wurtzite magnesium telluride in #186 by DFT-r2SCAN => cell length a 4.573 angstrom, c lattice constant 7.451 angstrom, D_calc 3.739 g/cm^3, average nearest-neighbor distance 2.797 angstrom, closest atom–atom distance 2.797 angstrom [observed: a = 4.53, c = 7.406 Å (wurtzite, 300 K), density 3.85 g/cm³ (wurtzite)]
spinel cadmium indate in #227, neutral missing Cd atom, supercell of 28 atoms by LAK => total spin moment per cell 2 Bohr magnetons, largest local spin magnetic moment μ_spin 0.440 Bohr magnetons
ordered W0.75Mo0.25O3 in #75, Nb at the W position (site 2 of 3), site fraction 1/6 by DFT-PBEsol (remark: doubtful) => volumetric strain based on volume per atom 3.978 %
Pt2Al3 in #164, neutral missing Pt atom, supercell of 30 atoms by DFT-PBE => average outward relaxation of the first-neighbor shell around the defect -0.019 angstrom, largest displacement of a host atom 0.092 angstrom
HfZr2N3(10-10) in #164, film thickness 8.3 Å by DFT-PBEsol => vacuum work function 3.79 eV
MgS2 in R-3m, (11-20) surface, 7.9 Å film by DFT-HSE06 => E_vac − E_VBM 5.90 eV
ordered Mg0.8Cd0.2O(010) in #71, film thickness 8.6 Å by DFT (LDA) => calculated smallest direct gap 2.285 eV
Pt3Se4S2 in #146, two-dimensional structure, 1L by DFT (LDA) => cleavage energy 0.37 J m-2